Calculated properties

the reaction NbCp(CO)4(g) + 10/3 SiH2I2(g) → NbSi2(s) + 5/3 CH3CCH(g) + 4/3 SiI2(g) + 4 CO(g) + 1/2 H2(g) + 4 HI(g) by r2SCAN+rVV10//rev-vdW-DF2 (remark: this method missed its lab check, putting depositions too far uphill) => ZPE-uncorrected reaction energy (electronic energies only) 9.27 eV, Gibbs free energy of reaction at 200 °C and 1 bar partial pressure of each gas 3.94 eV, Gibbs free energy of reaction at 300 °C and 1 bar partial pressure of each gas 2.92 eV, Gibbs free energy of reaction at 400 °C and 1 bar partial pressure of each gas 1.91 eV
bare β-Si3N4(0001), C atom (in C6H17N2Si; bonded to 3 H and Si) of reacted SiMe2(NMe2)2 (split into C6H17N2Si (on N and Si) and H (on N)), coverage 0.67 per nm² by r2SCAN+rVV10 (remark: the surface is metastable, as it has a lower form; other products may be lower) => C–H bond length 1.09 Å, C–Si bond length 1.91 Å, perpendicular height above the outermost heavy atom of the adsorbate-free substrate 3.2 Å